Compound  Space group  Method  Remark  Maximum zone-center phonon frequency (no LO-TO splitting) [cm-1]
Cu2HgSiS3Se  Cm, no. 8  PET-OMat-S (machine-learned potential)  without LO-TO splitting  471
Pd6AgZn2  Fmmm  PET-OMAD-S (machine-learned potential)  without LO-TO splitting  215
Be6NiZn  R-3m, no. 166  DFT-PBEsol  without LO-TO splitting  581
MgPt4Pd4  I4/mmm, no. 139  DFT-PBEsol  without LO-TO splitting  287
IrAsTe  P21/c, no. 14  DFT-PBEsol  without LO-TO splitting  277
CsCdTlCl6  P312  DFT-PBEsol  without LO-TO splitting  242
Nb2FeGa3  P63/mmc, no. 194  DFT-PBEsol  without LO-TO splitting  364
Pb3S2Br2  C2/m, no. 12  DFT-PBEsol  without LO-TO splitting  233
YAuBi2  P4/nmm, no. 129  DFT-PBEsol  without LO-TO splitting  136
SiBiTe3  P-31m, no. 162  SevenNet-0+D3(BJ) (machine-learned potential)  without LO-TO splitting  427
HfSn2GeO8  Cmmm, no. 65  DFT-PBEsol  without LO-TO splitting  773
SrPdAl3  I4mm, no. 107  MACE-MPA-0 (machine-learned potential)  without LO-TO splitting  262
Sr2PtZn  Amm2  DFT-PBEsol  without LO-TO splitting  182
PbSnPo2  R-3m, no. 166  PET-MAD-S 1.6 (machine-learned potential)  without LO-TO splitting  82
Sc4AgCu2Ga  R-3m, no. 166  PET-MAD-S 1.6 (machine-learned potential)  without LO-TO splitting  226
PdCu2Sn2  P-6m2  DFT-PBEsol  without LO-TO splitting  231